DFT results

Compound, Space group, Case, Method, Remark, Result
the gas-phase dissociation GeEtCl2 → GeEtCl + Cl, -, -, PBE0-D3(BJ)//ωB97X-D3(BJ), not checked against measurements, bond dissociation energy at 0 K 2.80 eV
cubic Cu, #225, "sulfur interstitial at an edge dislocation with Burgers vector b = 1/2⟨110⟩, Burgers vector 1/2⟨110⟩, line along ⟨112⟩, glide plane (111), one defect per 8.7 Å of line", RPBE on PBEsol geometries, the same calculation in r2SCAN missed its lab check, "segregation energy to the dislocation, sign chosen so that positive means attraction 1.29 eV"
"adsorption system of ClF3 on hydroxylated HfO2(-111) (monoclinic phase), 2.3 terminal and 2.3 bridging OH nm^-2", -, "coverage 0.76 per nm², intact", rev-vdW-DF2//r2SCAN+rVV10, "not checked against measurements; partly dissociated, with a bond stretched by over 18%; at best metastable, as a reacted form is lower in r2SCAN+rVV10", "energy of adsorption, negative when adsorption is favorable -1.88 eV"
"O-deficient Si-doped monoclinic HfO2 (P21/c), 3.12% of cations replaced by Si and 1.56% of O sites vacant without charge compensation", -, "stress-free, one quasi-random Hf31SiO63 cell", HSE06 on r2SCAN+rVV10 geometries, not checked against measurements, calculated Eg (counting any defect levels) 3.08 eV
"methylated amorphous SiO2 (a model of SiOCH), with 2.8 Si-CH3 and 1.4 OH per nm²", -, "reaction O-H* + Ru(EtCp)2 → O-Ru(EtCp)* + EtCpH (Ru(EtCp)2 = bis(ethylcyclopentadienyl)ruthenium) at a full inhibitor layer of butyl(dimethylamino)dimethylsilane (bound by SiMe2(nBu)(NMe2) + H* → SiC6H15* + C2H7N; 0.7 per nm²), 1.45 nm² cell, gas at 10 Pa", transition-state theory on optB88-vdW//r2SCAN+rVV10, not checked against measurements; one patch of a glass that a learned potential made; the slab may have a lower form; with estimated vibrations, "activation energy for reaction out of the adsorbed state from the Arrhenius equation at 250 °C 2.35 eV; log10(k/s⁻¹) from the adsorbed state at 250 °C -9.4; log10(k_−1/s⁻¹) for the reverse step at 250 °C 6.6; kB T² d ln k_des/dT for the gaseous product at 250 °C 1.61 eV; log10(k_des/s⁻¹) of the gaseous product at 250 °C 3.7; base-10 logarithm of the reactive sticking coefficient, 250 °C -23.0"
4H-SiC, P63mc, "vacancy of C, 4H polytype, charge -1, spin 1/2, on the quasi-cubic site of C, about Cs symmetry, nucleus: C with 4 Si at 1.88 to 1.89 Å, 4.79 Å from the atom with the most spin, mean of 2 alike", PBEsol on HSE06 geometries, -, isotropic ¹³C hyperfine coupling constant 7.21 MHz; dipolar ¹³C hyperfine coupling constant T (A∥ = a_iso + 2T) 1.24 MHz; spin density integrated over the atom's Voronoi cell 0.013 electrons
gaseous Si(CH2Ph)F3, -, name: (benzyl)trifluorosilane, ωB97M-V//ωB97X-D3(BJ), the ion is at best metastable, EA (adiabatic) -0.64 eV
"ethylene glycol adsorbed on hydroxylated α-Al2O3(0001), with 15.3 bridging OH per nm²", -, "coverage 0.73 per nm², intact", r2SCAN+rVV10, -, shortest H···acceptor distance in an O-H···O hydrogen bond from the adsorbate 1.69 Å; largest change in oxygen-hydrogen bond length on adsorption 0.028 Å
amorphous Ga-Zn-O with Ga:Zn = 1:2, -, "O atom (bonded to 2 Ga and 1 Zn; 2.46 Å from the defect) at an O vacancy holding one H (charge -1; as H on metal; the missing O was bonded to 1 Ga and 3 Zn; nearest metals Zn at 1.5 Å, Zn at 1.6 Å, Zn at 1.8 Å, Zn at 2.0 Å and Zn at 3.3 Å)", HSE06 on r2SCAN geometries, "such values missed their lab check; a learned potential made the glass; metals trap two of the electrons, and in HSE06 such forms are almost never as stable as charge +1", ¹⁷O NMR quadrupolar coupling parameter C_Q -4.74 MHz
second transition state in the aqueous cleavage of the Si-Si bond of SiH3-SiH3 (a cluster model of silicon) by water, -, "3 further explicit waters, in pure water, direct path with no adduct; at this point: 2 H transfers", B3LYP-D4/C-PCM, -, interatomic distance r(Si-Si) for the bond to the departing group 4.169 Å; imaginary-mode frequency νi (magnitude) 307 cm⁻¹
hexagonal AlN, #186, "wurtzite structure, in biaxial tension in (0001), equal strains in the plane, free along its normal", r2SCAN, -, "lowest vibrational frequency of a small supercell biaxially strained by 7% (rigid translations removed, imaginary shown as negative) 6.11 THz"
diamond cubic Si, Fd-3m, "Nb on Si's site, charge 0, spin 1/2, about D2d symmetry, nucleus: Si with 4 Si at 2.34 to 2.36 Å, 3.88 Å from the atom with the most spin, mean of 8 alike", r2SCAN on HSE06 geometries, -, spin density integrated over the atom's Voronoi cell 0.012 electrons
Al(N(CH3)2)I2 adsorbed on Al-terminated θ-CuAl2(001), -, -, rev-vdW-DF2, -, "change in zero-point energy upon adsorption 0.03 eV; work-function difference between the surface with and without the adsorbate, one adsorbate per 1.46 nm² 0.10 eV; upper end of the adsorbate's harmonic vibrational spectrum 3024 cm⁻¹"
CoCl2 (10-14), -, "reaction Co* + 2 Cl* + CH3CN(g) → Co vacancy + CoCl2(CH3CN)(g) at a top Co atom (originally bonded to 5 Cl), 1.49 nm² cell", RPBE//r2SCAN+rVV10, not checked against measurements, overall reaction energy per atom removed 0.16 eV
wurtzite CdS, -, "interstitial titanium, with the pure elements as reservoirs", rev-vdW-DF2 with HSE06 band edges, a lower state may be missing; not checked against measurements, defect formation energy at mid-gap 0.14 eV; most stable charge state with the Fermi level at midgap 2 e
aqueous cleavage of the Ti-N bond of Ti(OOH)(OH)2-NHTi(OH)3 (a cluster model of titanium nitride in peroxide) by HO2⁻ (keeping its O-O bond), -, "3 further explicit waters, etchant at 1 mol/L, a path on which the metal first binds the new group", LC-ωPBE-D3(BJ)/SMD//B3LYP-D4, "this method missed its lab check; includes the metal's uptake of water; the metal may hold too few waters; forms with a further bridge, which can be much lower, were left out", "Gibbs free energy of the reactant complex relative to the separated reactants at 25 °C -40.5 kJ/mol; ΔG(INT1) at 25 °C relative to separated reactants (scissile bond intact, incoming non-water ligand coordinated to the metal) -33.0 kJ/mol; free energy of the second transition state (2 hydrogen transfers) with respect to the isolated reactants at 25 °C -9.9 kJ/mol; Gibbs free energy of the second intermediate (bond intact, new non-water ligand on the metal) relative to the separated reactants at 25 °C -49.4 kJ/mol; TS3 free energy relative to the reactants at infinite separation (Ti-O bond-forming step with H transfer, T = 25 °C) -40.7 kJ/mol; Gibbs free energy at 25 °C of the 3rd intermediate (bond uncleaved, newly coordinated non-aqua ligand on the metal) minus that of the isolated reactants -63.8 kJ/mol"
"MFM capacitor at V = 0 (film: Pca21 Hf0.5Zr0.5O2 (001), both electrodes: TiN (111) with Ti termination)", -, "8 cation planes thick, ordered alloy, rock-salt TiN strained to fit the film, abrupt single-domain model, polarization counted from cubic fluorite, with 1/2 F added for each outermost cation at its top interface, polarized away from the top interface", PBEsol on r2SCAN+rVV10 geometries, not checked against measurements; the reference film became distorted at an interface, change in the top electron barrier on going from the stoichiometric to the off-stoichiometric interface -0.24 eV
β-Ga2O3, C2/m, "F on O's site next to a vacancy of Ga, charge -1, spin 1/2, on the Ga site with 4 O at a mean 1.84 Å and the O site with 3 Ga at a mean 1.91 Å, about Cs symmetry, nucleus: Ga with 4 O at 1.82 to 1.86 Å, 4.28 Å from the atom with the most spin", PBEsol on HSE06 geometries, -, ⁶⁹Ga nuclear quadrupole coupling eQV_zz/h 15.1 MHz; spin density integrated over the atom's Voronoi cell 0.000 electrons
CH3* dissociation to CH2* and H* on the Mo(110) surface at a precoverage of 7.1 CH3 nm⁻², -, 1.12 nm² cell, harmonic transition-state theory on r2SCAN+rVV10//rev-vdW-DF2, the same calculation in rev-vdW-DF2 missed its lab check on clean surfaces' barriers, log₁₀ of the forward rate constant kf (s⁻¹) at 200 °C 7.8; log₁₀ of the forward rate constant kf (s⁻¹) at 300 °C 8.7; log₁₀ of the forward rate constant kf (s⁻¹) at 400 °C 9.4
Ge, Fd-3m, "in tension along [210], other stresses relaxed", r2SCAN, -, min. Ge-Ge distance at max. stress (neighbors defined at zero strain) 2.48 Å; length of the longest original Ge–Ge bond at the stress maximum 2.66 Å
the sublimation Nb2I10(s) → Nb2I10(g), -, "molecular crystal, space group P-1, 1 formula unit per primitive cell", PBE0-D4//rev-vdW-DF2, the same calculation in rev-vdW-DF2 missed its lab check on differences between like compounds, static-lattice sublimation energy 227.3 kJ/mol; molar enthalpy of sublimation at T = 298 K 222.4 kJ/mol; D4 term of the sublimation energy excluding zero-point and thermal effects 237.1 kJ/mol
CH4* → CH3* + H* on Ru(0001) precovered with 5.9 I/nm², -, 1.02 nm² cell, harmonic transition-state theory on RPBE//rev-vdW-DF2, "the reactant is unbound in this method, so this means little", log₁₀ of the forward rate constant kf (s⁻¹) at 200 °C -1.2; log₁₀ of the forward rate constant kf (s⁻¹) at 300 °C 0.8; log₁₀ of the forward rate constant kf (s⁻¹) at 400 °C 2.2
wurtzite GaN with Zn on 4.17% of the cation sites and Ti on 4.17% of the cation sites, -, "stress-free, one quasi-random Ga44Zn2Ti2N48 cell", PBEsol, not checked against measurements, lattice parameter a 3.190 Å; lattice parameter c 5.187 Å
cubic NiAl, #221, "unsupported 0.74-nm-thick nanosheet with (111) faces, made, 9 atomic layers, both faces Al-terminated, with 7.1 O atoms/nm² adsorbed in an ordered layer on the top face", r2SCAN, not checked against measurements, "energy of adsorption per oxygen atom from 1/2 O2, negative when bound, neglecting zero-point vibrations -3.00 eV"
gas-phase dissociation Zn(NEt2) → Zn + NEt2, -, -, B2GP-PLYP-D3(BJ)//ωB97X-D3(BJ), not checked against measurements, bond dissociation energy at 0 K 0.50 eV
"MFM capacitor at V = 0 (film: Pca21 HfO2 (001), both electrodes: ZrB2 (0001) with B termination)", -, "8 cation planes thick, AlB2-type ZrB2 strained to fit the film, abrupt single-domain model, polarization counted from cubic fluorite", RPBE on r2SCAN+rVV10 geometries, the same calculation in HSE06 missed its lab check, conduction-band offset from the electrode Fermi level (P away from the interface) 2.28 eV; electron SBH at the interface on the head side of the polarization vector 2.99 eV; φBp at the interface where P points from the electrode into the film 2.39 eV; p-type SBH (polarization into the interface) 1.68 eV
orthorhombic PdSn4, #68, "r2SCAN structure, axes c < a < b", r2SCAN, -, ⟨vF⟩ 8.23 ×10⁵ m/s
isolated neutral V–Bi atom pair, -, "lowest electronic state found, relative to the separate atoms", scalar-relativistic PBE0, "not checked against measurements; lacks spin-orbit coupling, which matters here", interaction energy at a separation of 1.6 Å 16.92 eV; interaction energy at a separation of 1.8 Å 6.578 eV; interaction energy at a separation of 2 Å 1.596 eV; interaction energy at a separation of 2.2 Å -0.654 eV; interaction energy at a separation of 2.4 Å -1.519 eV
"amorphous multicomponent oxide with In, Ga and Zn cations in a mole ratio of 3:2:1", -, "In atom (bonded to 5 O; 3.62 Å from the defect) at an O vacancy (charge +2; the missing O was bonded to 2 In and 1 Ga; nearest metals In at 2.2 Å, Ga at 2.3 Å, In at 2.6 Å, In at 3.0 Å and Ga at 3.4 Å)", r2SCAN, "not checked against measurements; a learned potential made the glass; without the cell's charged background, about 0.2 eV higher per unit of positive charge; with the core hole its sign may differ", initial-state chemical shift of the In 1s binding energy from its mean in the defect-free film 0.10 eV; initial-state indium 1s core-electron binding energy minus that of the same atom without the defect -0.07 eV
monoclinic ordered Sc0.125Al0.875N, #8, "interstitial zinc, an ordered alloy", r2SCAN with HSE06 band edges, a charge may not be stable; a lower state may be missing; not converged with the cell's size; the host's gap may be too narrow, (-1/-2) CTL above the VBM 5.26 eV; (-1/-2) CTL below the CBM 0.09 eV
single Mo atom on freestanding 1T-SnS2 monolayer with two S vacancies at nearest sites on opposite faces, -, where it lands, r2SCAN+rVV10, -, Bader charge of Mo 0.89 e; local magnetic moment on the Mo atom from Hirshfeld partitioning 1.53 μB; total spin moment of the cell 2 μB; minimum Mo–S distance 2.27 Å; minimum Mo–Sn distance 2.62 Å
clean (110) surface of tungsten, -, "reaction Hf(MeCp)2Me(OMe) → Hf(MeCp)2(OMe)* + Me* (Hf(MeCp)2Me(OMe) = methoxo(methyl)bis(methylcyclopentadienyl)hafnium) at a full inhibitor layer of butanal (bound by butanal → C4H7O* + ½ H2; 4.0 per nm²), 1.48 nm² cell", r2SCAN+rVV10, not checked against measurements, ΔEr for forming the adsorbed products from the non-interacting reactants 1.20 eV